{"formula": "NbSn3S8", "sg": "P-6m2", "xc": "PBE+D3(BJ)", "volume [A^3/atom]": 20.9}